Computed values

When the (11-20) surface of Hf4AuGaN2 (P-6m2) (8.0 Å film) is calculated with DFT-PBEsol, the surface energy is 2.1 J/m².
We ran BEEF-vdW on a (001)-oriented surface of CrLa2O6 (C2/c, #15) (d_slab = 8.0 Å) (remark: doubtful: it includes the strain energy of another functional's geometry) and found that its surface energy is 0.6 J/m².
When a (110)-oriented surface of FeMn2Ge (F-43m, #216) (d_slab = 4.0 Å) is calculated with LDA+SOC (remark: doubtful: it includes the strain energy of another functional's geometry), the surface energy is 3.0 J/m².
We ran DFT-PBEsol on the (010) surface of Sc5SeS5 (P-1) (16.4 Å film) and found that its surface energy is 1.6 J/m².
We ran rSCAN on a (11-20)-oriented surface of HgSrO2 (R-3m, #166) (d_slab = 11.5 Å) (remark: doubtful: it includes the strain energy of another functional's geometry) and found that its surface energy is 0.6 J/m².
When a (010)-oriented surface of Mo2Ta2C3 (C2/m, #12) (d_slab = 4.6 Å) is calculated with PET-OMat-S (machine-learned potential), the surface energy is 2.9 J/m².
When a (110)-oriented surface of PtYbSb (F-43m, #216) (d_slab = 11.5 Å) is calculated with r2SCAN+SOC (remark: doubtful: it includes the strain energy of another functional's geometry), the surface energy is 1.1 J/m².
We ran DFT-r2SCAN on a (11-20)-oriented surface of HfLaGe3 (P6_3/mmc, #194) (d_slab = 9.6 Å) and found that its surface energy is 1.4 J/m².
We ran WC on a (001)-oriented surface of La3NPBi (P2_1/m, #11) (d_slab = 9.3 Å) (remark: doubtful: it includes the strain energy of another functional's geometry) and found that its surface energy is 0.7 J/m².
We ran DFT-PBEsol on the (10-10) surface of Sc2FeCo3 (P63/mmc) (12.6 Å film) and found that its surface energy is 2.2 J/m².
When a (010)-oriented surface of Ru6TiSi5 (Cmmm, #65) (d_slab = 18.7 Å) is calculated with DFT-r2SCAN, the surface energy is 1.6 J/m².
We ran DFT-PBEsol on a (100)-oriented surface of CdPb4Te5 (C2/m, #12) (d_slab = 3.9 Å) and found that its surface energy is 0.4 J/m².
When the (001) surface of HfTa5W6 (Immm) (20.5 Å film) is calculated with r2SCAN+SOC (remark: doubtful: it includes the strain energy of another functional's geometry), the surface energy is 3.1 J/m².
When a (11-20)-oriented surface of Zr2Se (P6_3/mmc, #194) (d_slab = 5.2 Å) is calculated with DFT-HSE06 (remark: doubtful: it includes the strain energy of another functional's geometry), the surface energy is 1.6 J/m².
We ran DFT-PBEsol on a (11-20)-oriented surface of Ru4Mo3W (P-6m2, #187) (d_slab = 5.5 Å) and found that its surface energy is 3.1 J/m².
When a (110)-oriented surface of GaCaI3 (C2/m, #12) (d_slab = 6.5 Å) is calculated with DFT (LDA) (remark: doubtful: it includes the strain energy of another functional's geometry), the surface energy is 0.2 J/m².